Simulation summary

tetragonal Cu2 Mg1 Si1 Te4 (I$\bar{4}$2m) was studied in r2SCAN and r2SCAN+rVV10 (remark: signs depend on the cell's orientation), where its electrons' part of the Pockels coefficient (r63) equals 5.54 pm/V and its electrons' part of the Pockels coefficient (r41) equals 4.94 pm/V.

Within r2SCAN + SOC, negative charge carriers (e⁻) in tetragonal Ba3 S6 Sc2 (I4/mmm) is found to have a Seebeck coefficient at 900 K (doping 1e+18 per cm³) of -619 μV/K, a Seebeck coefficient at 900 K (doping 1e+19 per cm³) of -422 μV/K, a Seebeck coefficient at 900 K (doping 1e+20 per cm³) of -225 μV/K and a Seebeck coefficient at 900 K (doping 1e+21 per cm³) of -77 μV/K.

Hole-type charge carriers in tetragonal Al1 Ga1 Se4 Zn1 (I$\bar{4}$) was studied in HSE06 + SOC, where its Seebeck coefficient at 900 K (doping 1e+18 per cm³) equals 734 μV/K, its Seebeck coefficient at 900 K (doping 1e+19 per cm³) equals 536 μV/K, its Seebeck coefficient at 900 K (doping 1e+20 per cm³) equals 341 μV/K and its Seebeck coefficient at 900 K (doping 1e+21 per cm³) equals 164 μV/K.

Within HSE06 + SOC, electrons in Ag2B2SeS3 (C2) is found to have a highest power factor over relaxation time (with a coefficient of at least 100 microvolt per K, 300 K) of 2.5 ×10¹⁰ W/(m K² s), a highest power factor over relaxation time (with a coefficient of at least 100 microvolt per K, 600 K) of 7.4 ×10¹⁰ W/(m K² s) and a highest power factor over relaxation time (with a coefficient of at least 100 microvolt per K, 900 K) of 27 ×10¹⁰ W/(m K² s).

Within DFT (r2SCAN), Sr2TiO(PO4)2 (Cc) (at 300 K) is found to have a lattice thermal conductivity (a) of 2.4 W/(m K), a lattice thermal conductivity (b) of 1.6 W/(m K) and a lattice thermal conductivity (c) of 2.3 W/(m K).

Within r2SCAN and r2SCAN+rVV10, TlGaTe2 (I4/mcm) is found to have a highest polar longitudinal frequency of 209 cm-1.

Within DFT (r2SCAN), palmierite-type Sr$_3$V$_2$O$_8$ is found to have an energy above hull of 0.0 meV/atom, a cohesive energy of 6.01 eV/atom and a density of 4.48 g/cm³.

tetragonal Be1 H4 O4 P2 (P4$_1$2$_1$2) was studied in r2SCAN and r2SCAN+rVV10 (remark: signs depend on the cell's orientation), where its Pockels coefficient (r41) equals 0.04 pm/V.

rhombohedral Ba3 Na1 O6 Ta1 (R$\bar{3}$c) was studied in DFT (r2SCAN), where its energy above hull equals 0.0 meV/atom, its cohesive energy equals 5.91 eV/atom, its density equals 6.47 g/cm³ and its formation energy with spin-orbit coupling equals -2.985 eV/atom.

orthorhombic H4 Mg1 Sr1 (Cmc2$_1$) was studied in DFT (r2SCAN), where its highest phonon frequency equals 1459 cm-1, its highest longitudinal phonon frequency at gamma equals 1444 cm-1, its mean phonon frequency equals 668 cm-1, its Debye temperature of the mean phonon frequency equals 1282 K, its widest phonon gap equals 44 cm-1 and its zero point energy equals 124.2 meV/atom.

orthorhombic Hg1 Se4 Zn3 (Pmn2$_1$) was studied in DFT (r2SCAN), where its band gap's slope at 300 K equals -0.22 meV/K, its band gap's zero point shift equals -61 meV, its band gap's shift at 300 K equals -102 meV, its band gap's change from 0 to 300 K equals -41 meV and its mean electronic permittivity equals 7.20.

monoclinic Ge1 O6 Pt2 (C2/m) (at T = 600 K) was studied in r2SCAN+rVV10, where its lattice thermal conductivity equals 26 W/(m K), its isotopically pure lattice thermal conductivity equals 26 W/(m K), its lattice thermal conductivity in 100 nm grains equals 16 W/(m K), its lattice thermal diffusivity equals 8.0 mm²/s, its isochoric heat capacity equals 3.28 MJ/(m³ K) and its heat capacity weighted anharmonic linewidth percent of frequency equals 1.5.

rhombohedral Ca3 Pd7 Zn2 (R$\bar{3}$m) was studied in DFT (r2SCAN), where its resistivity rise at 300 K equals 0.35 % per K, its resistivity at 77 K equals 3.2 μΩ cm, its resistivity of 8nm wire along best of three axes at 300 K equals 39 μΩ cm, its current weighted mean free path at 300 K equals 13 nm, its Drude lifetime at 300 K equals 24 fs and its electronic thermal conductivity by Wiedemann Franz at 300 K equals 42 W/(m K).

half-Heusler HoNiSb (at T = 300 K) was studied in DFT (r2SCAN), where its lattice thermal conductivity equals 9.9 W/(m K), its isotopically pure lattice thermal conductivity equals 10 W/(m K), its lattice thermal conductivity in 100 nm grains equals 6.6 W/(m K), its lattice thermal diffusivity equals 5.1 mm²/s, its isochoric heat capacity equals 1.92 MJ/(m³ K) and its heat capacity weighted anharmonic linewidth percent of frequency equals 0.97.

Within r2SCAN + SOC, trigonal Cu2 Mg1 S2 (P$\bar{3}$m1) is found to have a undoped Seebeck coefficient with scattering by density of states (900 K) of -731 μV/K.

tetragonal Bi1 Cu2 La1 O2 S2 (P4mm) was studied in DFT (r2SCAN), where its highest phonon frequency equals 532 cm-1, its highest longitudinal phonon frequency at gamma equals 532 cm-1, its mean phonon frequency equals 199 cm-1, its Debye temperature of the mean phonon frequency equals 382 K, its widest phonon gap equals 0 cm-1 and its zero point energy equals 37.0 meV/atom.

Holes in TlBiTe2 (R-3m) was studied in HSE06 + SOC, where its highest power factor over relaxation time (with a coefficient of at least 100 microvolt per K, 300 K) equals 8.0 ×10¹⁰ W/(m K² s) and its highest power factor over relaxation time (with a coefficient of at least 100 microvolt per K, 600 K) equals 34 ×10¹⁰ W/(m K² s).

Negative charge carriers (e⁻) in hexagonal Li3 Sn4 Zn2 (P6$_3$/mmc) was studied in HSE06 + SOC, where its Seebeck coefficient at 600 K (doping 1e+18 per cm³) equals 13 μV/K, its Seebeck coefficient at 600 K (doping 1e+19 per cm³) equals 13 μV/K, its Seebeck coefficient at 600 K (doping 1e+20 per cm³) equals 13 μV/K and its Seebeck coefficient at 600 K (doping 1e+21 per cm³) equals 12 μV/K.

monoclinic Ga2 O9 Y4 (P2$_1$/c) was studied in DFT (r2SCAN) (remark: without LO-TO splitting), where its top optical phonon equals 807 cm-1.

Negative charge carriers (e⁻) in cubic O7 Pd2 Sc2 (Fd$\bar{3}$m) was studied in r2SCAN + SOC, where its Seebeck coefficient at 300 K (doping 1e+18 per cm³) equals -560 μV/K, its Seebeck coefficient at 300 K (doping 1e+19 per cm³) equals -363 μV/K, its Seebeck coefficient at 300 K (doping 1e+20 per cm³) equals -175 μV/K and its Seebeck coefficient at 300 K (doping 1e+21 per cm³) equals -50 μV/K.

Ga 2p in monoclinic Ga1 O4 Ru1 (P2$_1$/c) (reference: gallium, in space group 64) was studied in DFT (r2SCAN), where its binding energy from the valence band top equals 1115.49 eV, its binding energy shift equals -0.91 eV, its initial state part of the shift equals -2.45 eV and its screening part of the shift equals 1.54 eV.

Within DFT (r2SCAN), monoclinic Ba4 Cu2 O7 (P2$_1$/c) (at T = 600 K) is found to have a frequency below which heat is carried (50%) of 43 cm-1 and a frequency below which heat is carried (90%) of 107 cm-1.

tetragonal Ca3 O8 Ta2 (I4$_1$/a) was studied in DFT (r2SCAN), where its nearest neighbours (Ta–O) equals 1.88 Å and its nearest neighbours (Ca–O) equals 2.17 Å.

Within r2SCAN+rVV10, monoclinic Ag1 Cs1 S3 Te1 (P2$_1$/c) is found to have an isochoric specific heat at 298 K of 0.303 J/(g K).